When Zn3CdGe2Pb2As8 in C2 is calculated with HSE06 (remark: doubtful: it includes the strain energy of another functional's geometry), the E_mix (ref. Zn2GePbAs4 and Cd2GePbAs4, both I-42m) is 3.949 meV atom⁻¹.